Simulation summary

- Cd2SSe [I-42d]: r2SCAN+rVV10 atomic volume 26.7 A^3/atom
- Ga7As4Sb3 [R3m], at 8 GPa: PBEsol atomic volume 22.7 A^3/atom
- SnSi4 [I-4m2]: LDA atomic volume 22.3 A^3/atom
- CdZnSSe [Pmm2]: Stillinger-Weber (force field) atomic volume 23.7 A^3/atom